First-principles data

## a single Cu adatom on Ir(111) under 1.5% of biaxial tension
r2SCAN+rVV10 results
remark: the program warned about an electronic state
distance to the nearest Ir atom (at the easiest hop's saddle): 2.42 Å
height above the clean surface's outermost atom (at the easiest hop's saddle): 1.93 Å
Bader charge (at the easiest hop's saddle): 0.29 e
magnitude of its Hirshfeld spin moment (at the easiest hop's saddle): 0.00 μB